LaCuNb2O7Br [P4/mmm] by r2SCAN → V/N 14.8 Å³/atom